First-principles data

compound & symmetry & system & method & remark & result \\
\hline
gas-phase dissociation Pt(MeCp)Me3⁺ → Pt(MeCp)Me2⁺ + CH3 & - & - & ωB97M-V//ωB97X-D3(BJ) & not checked against measurements & 0 K dissociation energy 1.41 eV \\
a-Al$_{2}$SiO$_{5}$ & - & reaction Si-O + H2O → Si-OH + H-O of one molecule with one Si-O bond, at one 1.57 Å bond between the attacked Si (bonded to 4 O) and the leaving O (bonded to 1 Si and 1 Al, bond angle 147°), selected for its low transition state & r2SCAN on r2SCAN+rVV10 geometries & the same calculation in r2SCAN+rVV10 missed its lab check on reaction energies; a learned potential made the glass; other bonds change too; the search is unsure in glasses with a metal; the attacked bond doesn't fully break & energy change on reaction, starting from the free gas and the gas-free glass (negative when favoured) -0.31 eV \\
Al segregated to the coincidence interface between Mo(110) and Ru(0001) & - & area per solute 1.05 nm², surface cell ratio 15:16, relative rotation 24.7°, residual Ru strain 3% / 0.9% & r2SCAN & not checked against measurements; an idealized interface, with no sites tried inside the Ru & surface segregation energy, substitutional solute in bulk Mo to the Mo fracture surface, negative if bound -0.80 eV \\
HF adsorbed on Ru/Si-terminated CsCl-type RuSi(110) & - & - & r2SCAN+rVV10//rev-vdW-DF2 & the same calculation in rev-vdW-DF2 missed its lab check on binding energies & harmonic Gibbs free energy of adsorption at 10 Pa and 200 °C 0.68 eV; harmonic Gibbs free energy of adsorption at 10 Pa and 300 °C 0.85 eV; harmonic Gibbs free energy of adsorption at 10 Pa and 400 °C 1.03 eV \\
C$_{2}$HCl$_{3}$ → CCl$_{2}$ + CHCl (gas phase) & - & parent molecule: trichloroethylene & PBE0-D3(BJ)//ωB97X-D3(BJ) & not checked against measurements; a ground state's spin is unsure & bond dissociation energy D_0 6.01 eV \\
zinc-blende GaAs & F-43m & interstitial Fe & r2SCAN with HSE06 band edges & a lower state may be missing; spin-orbit coupling matters here, and is left out; less sure for a partly filled d or f shell & ε(+1/0) − E$_{v}$ 1.03 eV; donor ionization energy (+1/0) 0.33 eV \\
adsorbed SiH$_{4}$ on Ni/Si-terminated NiSi(111) & - & - & detailed balance with unit sticking on optB88-vdW//rev-vdW-DF2 & the same calculation in rev-vdW-DF2 missed its lab check on binding energies & log10 of the desorption rate constant in s⁻¹ at 200 °C 10.9; log10 of the desorption rate constant in s⁻¹ at 300 °C 11.3; log10 of the desorption rate constant in s⁻¹ at 400 °C 11.5 \\
a-In-Ga-O (cation ratio In:Ga = 3:1) & - & In atom (neighbours O at 2.14, 2.19, 2.21, 2.25 and 2.34 Å; nearest metal Ga at 3.04 Å; 2.11 Å from the defect) at an O vacancy (charge +1; the missing O was bonded to 1 In and 2 Ga; nearest metals Ga at 1.7 Å, In at 2.1 Å, Ga at 2.4 Å, Ga at 2.7 Å and Ga at 3.5 Å) & r2SCAN & not checked against measurements; a learned potential made the glass; this method's Ga and In couplings were 30 to 70% too small in two measured radicals; the isotropic part lacks core polarization; this form is never the stable one in HSE06 & A$_{iso}$(¹¹⁵In) 1213 MHz; ¹¹⁵In A-tensor principal value (smallest by absolute value) 1168 MHz; ¹¹⁵In hyperfine coupling tensor principal component (intermediate in magnitude) 1170 MHz; A$_{max}$(¹¹⁵In) (hyperfine principal value of largest magnitude) 1302 MHz \\
amorphous SiO$_{2}$ with 4.1 OH/nm² & - & reaction O-[C4H12NSi]* + Hf(NEtMe)4 → O-Hf(NEtMe)3* + [C4H12NSi]NEtMe (Hf(NEtMe)4 = tetrakis(ethylmethylamido)hafnium) at a full inhibitor layer of bis(dimethylamino)dimethylsilane (bound by SiMe2(NMe2)2 + H* → SiC4H12N* + C2H7N; 2.1 per nm²), surface cell area 1.45 nm² & r2SCAN+rVV10 & not checked against measurements; an unconfirmed saddle; one patch of a glass that a learned potential made; the slab has a lower form & E$_{TS}$ relative to the separated reactants 1.51 eV; energy barrier with respect to the adsorbed state 2.30 eV \\
polar orthorhombic (Pca21) ZrO2 with Bi on 6.25% of the cation sites and compensating vacancies on 1.56% of the O sites & - & stress-free, one quasi-random Zr30Bi2O63 cell & HSE06 & not checked against measurements & calculated E$_{g}$ (counting any defect levels) 3.77 eV \\
CoSi (cobalt monosilicide) & P2$_{1}$3, cubic & $\mathrm{O_{i}}$, O at its preferred site, with 2 Si and 2 Co in its coordination shell & r2SCAN & - & d$_{min}$(O-Si) 1.70 Å; d$_{min}$(O-Co) 1.83 Å; distance from O to the nearest ideal Si lattice site 1.38 Å \\
H/Si(001)-(2×1) with ε∥ = −3.0% & - & reaction PH3(g) + H* → PH2* + H2(g) (exchange with a surface group; the two bonds swap partners) at a surface Si atom, 2.22 nm² supercell & rev-vdW-DF2//r2SCAN+rVV10 & not checked against measurements & energy of adsorption before reaction, with negative values for bound states -0.17 eV; E(separated products) − E(separated reactants) -0.31 eV; E$_{rxn}$ with the gaseous product still adsorbed, relative to the separated reactants -0.32 eV; ΔE$_{des}$ of the gaseous product 0.01 eV \\